Computed values

Task: estimate the MACE-MPA-0 (machine-learned potential) result for Mg₅HgS₄Se₂ [P3m1, no. 156] (-3% biaxial strain in the (11-20) plane).
Answer: energy relative to the unstrained cell 9.011 meV/atom and mean in-plane stress, positive in tension -1.823 GPa

Q: What does r2SCAN give for Bi2S3 [P31c] (+1.6% biaxial strain in the (0001) plane)?
A: The energy relative to the unstrained cell is 2.084 meV/atom and the mean in-plane stress, positive in tension is 0.819 GPa.

Task: estimate the r2SCAN result for Pb3SnSeTe2S [Pmm2] (+1.6% biaxial strain in the (001) plane).
Answer: energy relative to the unstrained cell 4.473 meV/atom and mean in-plane stress, positive in tension 1.395 GPa

Task: estimate the EAM (force field) result for Ni₅Al₆ [Immm, no. 71] (-1% biaxial strain in the (001) plane).
Answer: energy relative to the unstrained cell 2.234 meV/atom and mean in-plane stress, positive in tension -2.990 GPa

Q: What does PET-OMat-S (machine-learned potential) give for La4Sc4Ge4CN [Cmmm] (+0.8% uniaxial strain along [100])?
A: The energy relative to the unstrained cell is 0.758 meV/atom and the uniaxial stress, positive in tension is 1.327 GPa.

Task: estimate the r2SCAN result for Ti₂Pt₃Ni₃ [Pmmm, no. 47] (-0.5% uniaxial strain along [010]).
Answer: energy relative to the unstrained cell 0.308 meV/atom and uniaxial stress, positive in tension -1.212 GPa

Task: estimate the SevenNet-l3i5 (machine-learned potential) result for IrPtNi₃Al₅ [P4mm, no. 99] (+2.4% biaxial strain in the (001) plane).
Answer: energy relative to the unstrained cell 3.062 meV/atom and mean in-plane stress, positive in tension 1.547 GPa

Q: What does r2SCAN give for Mg2Zn3O5 [Imm2] (-4.5% biaxial strain in the (001) plane, other dimensions held)?
A: The energy relative to the unstrained cell is 49.74 meV/atom and the mean in-plane stress, positive in tension is -16.25 GPa.